DFT results

compound, space group, case, method, result
B2CoFe, "Pmc21, no. 26", -2.4% biaxial strain in the (001) plane, PET-OMat-S (machine-learned potential), average volume per atom 7.7 Å3/atom
GeN2OSi, "Cm, no. 8", -, DFT (r2SCAN), conduction-band effective mass 0.40 mₑ
RbAu3Se2, P-3m1, +1.2% biaxial strain in the (0001) plane, DFT (PBEsol), conduction-band effective mass 0.29 mₑ
S2Se4Sn3, "P-3m1, no. 164", P-3m1 order with 17% unlike pairs, PBE+D3(BJ), formation energy -0.41 eV/atom